{"compound": "triply charged cation [Rh(NH3)(H2O)5]³⁺ in water", "system": "octahedral, singlet", "method": "ωB97M-V/SMD//B3LYP-D4 with no outer waters", "intrinsic atomic orbital partial charge on rhodium [e]": 1.40, "intrinsic atomic orbital charge on the ammonia ligand [e]": 0.40, "average IAO charge per water ligand [e]": 0.24, "IAO charge on the most positive H [e]": 0.457}
{"compound": "Rh(CH3N5)(OH)(H2O)4²⁺ (aq)", "system": "octahedral, singlet, ligand bound by 1 ring N, protonated at ring N; ligand, in any protonation state: 5-aminotetrazolate", "method": "ωB97M-V/SMD//B3LYP-D4 with no outer waters", "intrinsic atomic orbital partial charge on rhodium [e]": 1.35, "intrinsic atomic orbital charge on the 5-aminotetrazolate ligand [e]": 0.30, "average IAO charge per water ligand [e]": 0.21, "sum of IAO atomic charges over the OH ligand [e]": -0.49, "IAO charge on the most positive H [e]": 0.451}